DFT results

Nb2Fe (I4/mmm) / DFT-r2SCAN / bulk modulus 171 GPa
Ta3W3Au2 (R-3), superlattice, 2/2 stacking / EAM (force field) / bulk modulus 246 GPa
IrSiP (Pmn21) / DFT-PBEsol / bulk modulus 206 GPa
ScCoC2 (Amm2) / DFT-HSE06 / bulk modulus 195 GPa